crystal	space group	system	functional	remark	result
AlRuMnTi	F$\bar{4}$3m	Zn$_{Mn}$, 1 in 8	r²SCAN	doubtful	density of states within about 0.4 eV of the Fermi level 0.700 states/eV per atom; spin polarisation near the Fermi level -25.37 %; net spin moment of the cell 21.59 μB; largest spin moment on one atom 3.615 μB
Sr3MgP	Pm-3m	neutral Mg-on-Sr antisite, 40-atom cell	r²SCAN	-	density of states within about 0.4 eV of the Fermi level 0.796 states/eV per atom
TiZr$_3$Hf$_4$	Pmn2$_1$	Y$_{Zr}$ (site 1 of 2), 1 in 12	HSE12	-	density of states within about 0.4 eV of the Fermi level 0.540 states/eV per atom
Co$_5$Si$_3$	P6$_3$/mcm	Al$_{Co}$ (8-fold site), 1 in 20	r²SCAN	-	density of states within about 0.4 eV of the Fermi level 0.487 states/eV per atom; spin polarisation near the Fermi level -27.87 %; net spin moment of the cell 14.04 μB; largest spin moment on one atom 1.252 μB
Cs2HgF5	P4/mmm	In substituting for Hg, 1 in 4	HISS	doubtful: the cells may differ in a second way, such as a distortion that only some of them made, so their differences needn't come from the stated change	density of states within about 0.4 eV of the Fermi level 0.182 states/eV per atom
NbO	Pm-3m	Ce substituting for Nb, 1 in 12	HSE06	-	density of states within about 0.4 eV of the Fermi level 0.279 states/eV per atom
Nb$_2$B$_3$	Cmcm	-	optB88-vdW	-	density of states within about 0.4 eV of the Fermi level 0.291 states/eV per atom
TaRh2Ni	P4/mmm	neutral H interstitial, 32-atom cell	HSE06	-	density of states within about 0.4 eV of the Fermi level 0.504 states/eV per atom